Task: estimate the r²SCAN+rVV10 result for CsSbS2 (Cm).
Answer: net magnetic moment μ 0.00 μB per atom